DFT results

r²SCAN predicts that an In atom (bonded to 5 O; 2.97 Å from the defect) at interstitial H (charge -1; as a hydroxyl; nearest metals In at 2.7 Å, In at 2.8 Å, In at 2.9 Å, In at 3.0 Å and Zn at 3.1 Å) in a-InGaZnO (In:Ga:Zn = 3:1:1) (remark: not checked against measurements; a learned potential made the glass; metals trap two of the electrons, and in HSE06 such forms are almost never as stable as charge +1; includes a lasting rearrangement of the glass; without the cell's charged background, about 0.2 eV higher per unit of positive charge; with the core hole its sign may differ) has an initial-state In 1s binding-energy shift (relative to its element's mean in the defect-free film) of 0.17 eV and an initial-state In 1s binding-energy shift (relative to the same atom without the defect) of 0.39 eV.